First-principles data

| formula | space group | case | method | remark | result |
|---|---|---|---|---|---|
| La8GeSe4S3 | R-3m | - | PET-OMat-S (machine-learned potential) | - | elastic constant C44 53.66 GPa; Poisson's ratio (Hill average) 0.292 |
| Ag3Mg | C2/m | neutral Mg on the Ag site (site 3 of 3), 32-site supercell | MVS | - | density of states within about 0.4 eV of the Fermi level 0.267 states/eV per atom |
| spinel SnGe2N4 | - | neutral Sn vacancy defect, 28-atom supercell, referenced to the pure elements | r²SCAN+D3(BJ) | - | formation energy 8.06 eV |
| Ni5Fe3Ir6 | Amm2 | - | r²SCAN | - | density of states within about 0.4 eV of the Fermi level 0.862 states/eV per atom; spin polarisation near the Fermi level -14.04 %; largest spin moment on one atom 3.223 μB |
| SnTi2 | P63/mmc | Pd dopant on a Sn site, 25% Pd doping | WC | - | density of states within about 0.4 eV of the Fermi level 1.209 states/eV per atom |
| ZnCaBaAs2(110) surface | Cmc21 | thickness t = 16.7 Å | r²SCAN | doubtful: it includes the strain energy of another functional's geometry | surface energy 0.91 J/m2 |
| SbS2 | - | Bi dopant on a S site (next to 1 Sb) in a sheet, substituted fraction x = 1/20 | r²SCAN+D4 | - | net spin moment of the cell 1 μB; largest spin moment on one atom 0.246 μB |
| thortveitite (Sc2Si2O7) | - | As dopant on a Sc site, substituted fraction x = 1/8 | r²SCAN | - | theoretical widest gap near the Fermi level 4.152 eV; theoretical gap between filled and empty levels 4.152 eV |
| Cu2Ni3Co(11-20) surface | P3m1 | thickness t = 4.9 Å | r²SCAN | - | net magnetic moment 0.70 μB/atom |
| inverse perovskite Ba3GeO(001) surface | Pnma | thickness t = 14.9 Å | HISS | - | ionization energy 1.75 eV |
| K3H2F(100) surface | Immm | thickness t = 3.9 Å | HISS | - | theoretical smallest direct gap 4.229 eV |
| PtRu5 | P-6m2 | - | r²SCAN+SOC | doubtful: it includes the strain energy of another functional's geometry | formation energy 0.01 eV/atom |
| Ga8P5Sb3 | R3 | neutral P on the Ga site (next to 2 P and 2 Sb), 32-atom supercell, referenced to the pure elements | r²SCAN | - | formation energy 1.78 eV |
| CrN(11-20) surface | P63/mmc | thickness t = 5.3 Å | LDA | doubtful | work function 4.69 eV |
| Al5GaAs3Sb3 | Pm | neutral As vacancy defect (site 2 of 3), 24-site supercell | PBEsol | doubtful: the moment doesn't fit the electron count, so bands are partly filled on this k-mesh | net spin moment of the cell 0.861 μB; largest spin moment on one atom 0.085 μB |
| NiCr4V5(110) surface | P4/mmm | thickness t = 8.2 Å | r²SCAN | - | density of states within about 0.2 eV of the Fermi level 1.012 states/eV per atom |
| Cd6SSe5 | Cmmm | neutral Cd vacancy defect (site 4 of 4), 24-site supercell | HSEsol | - | density of states within about 0.4 eV of the Fermi level 0.453 states/eV per atom |
| IrRhCoNi | R3m | (11-20) surface, 7.9 Å film | r²SCAN | doubtful | work function 4.52 eV |
| Ga8RhSc2 | Cmmm | neutral Ga vacancy defect (site 2 of 3), 33-site supercell | r²SCAN | - | mean outward shift of the defect site's first shell of neighbours -0.047 Å; largest shift of a host atom 0.111 Å |
| CoFeSb4(110) surface | P2/m | thickness t = 5.6 Å | LDA | - | density of states within about 0.2 eV of the Fermi level 0.626 states/eV per atom; largest spin moment on one atom 0.004 μB |
| FeMoCr | Cmmm | - | MACE-MPA-0 (machine-learned potential) | - | volume 13.1 Å³/atom |
| RhCaSiN(100) surface | P4/nmm | thickness t = 3.9 Å | HSE06 | - | theoretical band gap 0.32 eV |
| Al5CuNi2Ti2(100) surface | P4/mbm | thickness t = 4.3 Å | r²SCAN | - | theoretical band gap 0.00 eV |
| ScGeBiTe4 | R3m | free-standing 2D crystal, 1 monolayer | rev-vdW-DF2 | doubtful | electron affinity 5.00 eV |